First-principles data

Task: estimate the GFN1-xTB (tight binding) result for CuPt-ordered Ga₂PAs (uniaxially strained by +1.5% along [112̄0]).
Answer: cell volume per atom 23.3 Å³ per atom

Task: estimate the HSE06@PBE result for NaRb3H4 (space group Pmmm) (+1% uniaxial strain along [010], other dimensions held).
Answer: calculated band-gap energy 3.33 eV

Q: What does CHGNet 0.3.0 (machine-learned potential) give for TiGeSi (space group F222, orthorhombic) (uniaxially strained by -1.5% along [100])?
A: The strain-induced change in total energy is 1.068 meV atom⁻¹ and the uniaxial stress (+ tensile, − compressive) is -1.376 GPa.

Q: What does WC give for GaZn₄HgOs₂ (space group R3̄m, rhombohedral)?
A: The N(E) within ~0.2 eV of EF is 0.419 states/eV per atom.

Q: What does PET-OMat-S (machine-learned potential) give for LaTeCl (space group P4/nmm) (-3.6% uniaxial strain along [110], other dimensions held)?
A: The lowest optical phonon frequency at Γ (imaginary shown as negative) is 58.75 1/cm.

Q: What does PET-OMAD-S (machine-learned potential) give for NaInO (space group P4/mmm, tetragonal) ((001) biaxial strain, ε = -2.4%)?
A: The cell volume per atom is 16.0 Å³ per atom.

Q: What does rev-vdW-DF2 give for Ge2SbS2I3 (space group Cmcm) (at 2 GPa)?
A: The electron effective mass m* is 0.21 m_e.

Q: What does PET-OMat-S (machine-learned potential) give for WTiCN (space group P3, trigonal) (remark: without LO-TO splitting)?
A: The highest-frequency Γ mode without LO–TO splitting is 751 1/cm.

Task: estimate the LDA result for MoHfTi₂C₄ (space group C2/m, monoclinic) (uniaxially strained by +1.2% along [010]).
Answer: N(E) within ~0.2 eV of EF 0.334 states/eV per atom, strain-induced change in total energy 2.222 meV atom⁻¹ and uniaxial stress (+ tensile, − compressive) 5.788 GPa

Q: What does PW91 give for a free-standing 2D crystal of ZrSSe (remark: doubtful)?
A: The ionization potential is 6.01 eV.

Task: estimate the PBE result for a sheet of Mo2Nb2Se3Te5 (remark: doubtful).
Answer: electron work function 4.69 eV

Q: What does PBE give for GeSc₂SeTe₃ (space group Imm2, orthorhombic) ((100) biaxial strain, ε = +1.5%)?
A: The maximum first-shell bond length around selenium is 2.898 Å and the εzz (z normal to the (100) plane) is -0.327 %.